DFT results

| compound | space group | functional | highest vibration at Γ, without the longitudinal shift [cm⁻¹] | strongest Raman line between 120 and 400 cm⁻¹ [cm⁻¹] | scattering efficiency of the strongest Raman line between 120 and 400 cm⁻¹ [10⁻⁹ per cm and steradian] | scattering efficiency of all the Raman lines between 120 and 400 cm⁻¹, longitudinal ones aside [10⁻⁹ per cm and steradian] | share of the strongest Raman line between 120 and 400 cm⁻¹ in the spectrum's area [%] |
|---|---|---|---|---|---|---|---|
| KNaNb₂O₆ | R3, no. 146 | r2SCAN | 921 | 227 | 2791.7 | 6078.3 | 31 |